{"formula": "CdCu2GeS3Se", "sg": "Cm, #8", "case": "(010) surface, thickness t = 11.7 Å", "xc": "HSE03", "electron affinity [eV]": 4.34}
{"formula": "titanium diselenide (TiSe2)", "sg": "Fd-3m, #227", "case": "(001) surface, thickness t = 10.0 Å", "xc": "r2SCAN+SOC", "electron affinity [eV]": 5.56}
{"formula": "SrO3", "sg": "Aea2, #41", "case": "(010) surface, thickness t = 12.9 Å", "xc": "HSE06", "electron affinity [eV]": 0.98}
{"formula": "Ba4SbTe2Br", "sg": "I4/mmm, #139", "case": "(100) surface, thickness t = 10.3 Å", "xc": "PBEsol", "electron affinity [eV]": 2.63}